Computed values

When Gd3RuON4 (space group I4/mcm) is calculated with a learned potential, on a structure that the potential relaxed and DFT didn't, the mean atomic volume of the structure optimised with a machine-learned potential and not with DFT is 13.17 Å3/atom, the E_f (MLIP energy and geometry, not DFT-relaxed) is -1.326 eV per atom and the machine-learned force field energy above the hull of competing phases (MLFF-optimised geometry, not optimised by DFT) is 315 meV per atom.

When ScFe4CoSi4 (space group R3m) is calculated with a learned potential, on a structure that the potential relaxed and DFT didn't, the mean atomic volume of the structure optimised with a machine-learned potential and not with DFT is 11.13 Å3/atom, the E_f (MLIP energy and geometry, not DFT-relaxed) is -0.397 eV per atom and the machine-learned force field energy above the hull of competing phases (MLFF-optimised geometry, not optimised by DFT) is 105 meV per atom.

We ran a learned potential, on a structure that the potential relaxed and DFT didn't on VMo6N4 (space group C2/m) and found that its mean atomic volume of the structure optimised with a machine-learned potential and not with DFT is 11.28 Å3/atom, its E_f (MLIP energy and geometry, not DFT-relaxed) is -0.407 eV per atom and its machine-learned force field energy above the hull of competing phases (MLFF-optimised geometry, not optimised by DFT) is 61 meV per atom.

We ran a learned potential, on a structure that the potential relaxed and DFT didn't on OsW₂N (space group P-6m2, hexagonal) and found that its mean atomic volume of the structure optimised with a machine-learned potential and not with DFT is 12.47 Å3/atom, its E_f (MLIP energy and geometry, not DFT-relaxed) is -0.233 eV per atom and its machine-learned force field energy above the hull of competing phases (MLFF-optimised geometry, not optimised by DFT) is -44 meV per atom.

We ran a learned potential, on a structure that the potential relaxed and DFT didn't on AsP (space group P6₃mc, hexagonal) and found that its mean atomic volume of the structure optimised with a machine-learned potential and not with DFT is 26.24 Å3/atom, its E_f (MLIP energy and geometry, not DFT-relaxed) is 0.112 eV per atom and its machine-learned force field energy above the hull of competing phases (MLFF-optimised geometry, not optimised by DFT) is 112 meV per atom.

When Pb₃CuPd₂Zr₃ (space group P3m1, trigonal) is calculated with a learned potential, on a structure that the potential relaxed and DFT didn't, the mean atomic volume of the structure optimised with a machine-learned potential and not with DFT is 21.17 Å3/atom, the E_f (MLIP energy and geometry, not DFT-relaxed) is -0.432 eV per atom and the machine-learned force field energy above the hull of competing phases (MLFF-optimised geometry, not optimised by DFT) is 60 meV per atom.

We ran a learned potential, on a structure that the potential relaxed and DFT didn't on GeSb₄Te₄ (space group P-3m1, trigonal) and found that its mean atomic volume of the structure optimised with a machine-learned potential and not with DFT is 29.16 Å3/atom, its E_f (MLIP energy and geometry, not DFT-relaxed) is -0.017 eV per atom and its machine-learned force field energy above the hull of competing phases (MLFF-optimised geometry, not optimised by DFT) is 77 meV per atom.

When Zr2Nb2In (space group P4/nmm) is calculated with a learned potential, on a structure that the potential relaxed and DFT didn't, the mean atomic volume of the structure optimised with a machine-learned potential and not with DFT is 20.43 Å3/atom, the E_f (MLIP energy and geometry, not DFT-relaxed) is -0.153 eV per atom and the machine-learned force field energy above the hull of competing phases (MLFF-optimised geometry, not optimised by DFT) is 48 meV per atom.

We ran a learned potential, on a structure that the potential relaxed and DFT didn't on Ni₃H₂Se (space group I4/mmm, tetragonal) and found that its mean atomic volume of the structure optimised with a machine-learned potential and not with DFT is 9.91 Å3/atom, its E_f (MLIP energy and geometry, not DFT-relaxed) is -0.127 eV per atom and its machine-learned force field energy above the hull of competing phases (MLFF-optimised geometry, not optimised by DFT) is 32 meV per atom.

When La3RuN5 (space group Immm) is calculated with a learned potential, on a structure that the potential relaxed and DFT didn't, the mean atomic volume of the structure optimised with a machine-learned potential and not with DFT is 14.70 Å3/atom, the E_f (MLIP energy and geometry, not DFT-relaxed) is -0.762 eV per atom and the machine-learned force field energy above the hull of competing phases (MLFF-optimised geometry, not optimised by DFT) is 218 meV per atom.

We ran a learned potential, on a structure that the potential relaxed and DFT didn't on MgIn2As2Se2S2 (space group P-3m1) and found that its mean atomic volume of the structure optimised with a machine-learned potential and not with DFT is 24.38 Å3/atom, its E_f (MLIP energy and geometry, not DFT-relaxed) is -0.739 eV per atom and its machine-learned force field energy above the hull of competing phases (MLFF-optimised geometry, not optimised by DFT) is 39 meV per atom.

We ran a learned potential, on a structure that the potential relaxed and DFT didn't on NbTiN₂ (space group I4₁/amd, tetragonal) and found that its mean atomic volume of the structure optimised with a machine-learned potential and not with DFT is 9.99 Å3/atom, its E_f (MLIP energy and geometry, not DFT-relaxed) is -1.450 eV per atom and its machine-learned force field energy above the hull of competing phases (MLFF-optimised geometry, not optimised by DFT) is 85 meV per atom.